r²SCAN+U predicts that monoclinic VFeF6 in P21/c, #14 has a maximum local magnetic moment of 4.08 μ_B, a magnetization of 0.00 T and an energy advantage of parallel spin alignment over the best alternative arrangement of -58 meV per magnetic atom.

r2SCAN predicts that tetragonal PtTi2 in I4/mcm, #140 has a maximum local magnetic moment of 0.79 μ_B, a magnetization of 0.00 T, a magnitude of the spin polarisation P at the Fermi energy of 0.0 % and an energy advantage of parallel spin alignment over the best alternative arrangement of -53 meV per magnetic atom.

r2SCAN gives Mn5N2 in I4/mmm a maximum local magnetic moment of 3.38 μ_B, a magnetization of 0.48 T, a magnitude of the spin polarisation P at the Fermi energy of 10 % and an energy advantage of parallel spin alignment over the best alternative arrangement of -221.1 meV per magnetic atom.

r2SCAN gives orthorhombic VKO2F in Pmm2, #25 a maximum local magnetic moment of 0.65 μ_B, a magnetization of 0.00 T and an energy advantage of parallel spin alignment over the best alternative arrangement of -25 meV per magnetic atom.

r²SCAN+U predicts that tetragonal TcVO4 in I41md, #109 (remark: the magnetic order is undecided) has a maximum local magnetic moment of 1.59 μ_B, a magnetization of 0.74 T, a magnitude of the spin polarisation P at the Fermi energy of 100 % and an energy advantage of parallel spin alignment over the best alternative arrangement of 0.0 meV per magnetic atom.

r2SCAN predicts that LiCuFe2Se4 in P-42m has a maximum local magnetic moment of 3.42 μ_B, a magnetization of 0.00 T and an energy advantage of parallel spin alignment over the best alternative arrangement of -421.9 meV per magnetic atom.

r2SCAN gives monoclinic VMg2O3 in Cm, #8 (remark: the magnetic order is undecided) a maximum local magnetic moment of 2.15 μ_B, a magnetization of 0.20 T and an energy advantage of parallel spin alignment over the best alternative arrangement of -259 meV per magnetic atom.

r2SCAN predicts that orthorhombic RhAuCs2O4 in Amm2, #38 has a maximum local magnetic moment of 1.02 μ_B, a magnetization of 0.00 T and an energy advantage of parallel spin alignment over the best alternative arrangement of -10.4 meV per magnetic atom.